Simulation summary

(111) NbCoSn surface (F-43m, No. 216), spin-paired calculation; r2SCAN (remark: may be polar); specific surface energy 2.2 J/m^2
(102) CuBe4O5 surface (P42/mmc, No. 131); r2SCAN+U; specific surface energy 1.8 J/m^2
(011) strontium nickelate surface (Pnma, No. 62), spin-paired calculation; r2SCAN; specific surface energy 0.7 J/m^2
(100) KTa(BO3)2 surface (Pa-3, No. 205); r2SCAN; specific surface energy 0.4 J/m^2